DFT results

[LAK on r2SCAN geometries] amorphous InGaZnO4 of low density (5.24 g/cm³), Ga atom (bonded to 4 O; 3.71 Å from the defect) at interstitial H (charge -1; as H on metal; nearest metals In at 1.8 Å, In at 1.9 Å, Zn at 2.6 Å, Ga at 2.8 Å and In at 3.4 Å) (remark: such values missed their lab check; a learned potential made the glass; usually not the lowest form at this charge; includes a lasting rearrangement of the glass; the sign means little, as η is near 1): ⁷¹Ga QCC (C_Q) = -12.4 MHz